DFT results

beryllium telluride (BeTe) (space group F-43m) / r2SCAN / Bader atomic charge on Be, site with 4 Te neighbours 1.53 e / Bader atomic charge on Te, site with 4 Be neighbours -1.53 e
tantalum boride (TaB2) (space group P6/mmm), Be at the Ta position (BeTa) / r2SCAN / Be Bader charge 1.68 e / Be magnetic moment 0 μB / defect relaxation volume -2.6 Å^3 / shortest beryllium-boron distance 1.99 Å / shortest beryllium-tantalum distance 2.48 Å
wurtzite GaN (space group P63mc), Be on Ga's site next to Sn on Ga's site, charge 0, atom: Be with 4 N at 1.79 to 1.86 Å, part of the defect / r2SCAN / ground-state partial charge on beryllium from Bader analysis 1.71 e
CuAu-I ordered InGaAs2 (space group P-4m2), complex formed by Si at the In position and Be at the Ga position (SiIn–BeGa), In and Ga in alternate (001) planes (the real alloy is mostly random), charge 0, atom: Be with 4 As at 2.29 to 2.41 Å, part of the defect / r2SCAN / ground-state partial charge on beryllium from Bader analysis 1.54 e
tantalum nitride (Ta2N) (space group P-31m), interstitial Be (Be_i) / r2SCAN / Be Bader charge 0.53 e / Be magnetic moment 0 μB / defect relaxation volume 7.5 Å^3 / shortest beryllium-tantalum distance 2.23 Å / shortest beryllium-nitrogen distance 2.57 Å